Simulation summary

transition-state theory on optB88-vdW//r²SCAN+rVV10 (no better than guessing on published processes) run on bare Ru(0001) against SiOCH (modelled by methylated amorphous SiO2 with 2.8 Si-CH3 and 1.4 OH per nm²), initial uptake of bis(ethylcyclopentadienyl)ruthenium after the inhibitor butylphosphonic acid (100 Pa; a full layer wherever it stays), precursor gas at 10 Pa (remark: r2SCAN+rVV10 missed its lab check on sticking probabilities; first steps on ideal surfaces, not a film's selectivity; one patch of a glass that a learned potential made; the slab may have a lower form; this approach missed its lab check on selectivity; uptake on Ru(0001) may be too low) finished: log10 of the uptake rate ratio of Ru(0001) to SiOCH at 150 °C = -68.1, log10 of the uptake rate ratio of Ru(0001) to SiOCH at 250 °C = -55.5